Task: estimate the r2SCAN result for RuRe2C (space group #187).
Answer: volume 12 Å3/atom

Task: estimate the r2SCAN result for Al2Ag3O4 (space group #164).
Answer: formation energy with respect to competing phases 15 meV per atom and Fermi-level density of states 0.13 per eV per atom